With transition-state theory on HSE06-D3(BJ)//r2SCAN+rVV10 with a CCSD(T) cluster correction, we obtain for the reaction SiH3CH3(g) → SiH3* + CH3* (dissociative adsorption) at two bonded surface atoms (bare Si and bare Si) on H-terminated Si(110) except at the reaction site (in-plane supercell area 1.25 nm²) (remark: r2SCAN+rVV10 missed its lab check on barriers) a log10 of the reaction rate per free site in s⁻¹ from the gas at 1 Torr and 400 °C of -6.1, a log10 of the reaction rate per free site in s⁻¹ from the gas at 1 Torr and 600 °C of -4.3, a log10 of the reaction rate per free site in s⁻¹ from the gas at 1 Torr and 800 °C of -3.1, a log10 of the reaction rate per free site in s⁻¹ from the gas at 1 Torr and 1000 °C of -2.3, a log10 of the rate constant in s⁻¹ from the adsorbed state at 400 °C of 1.8 and a log10 of the rate constant in s⁻¹ from the adsorbed state at 600 °C of 4.2.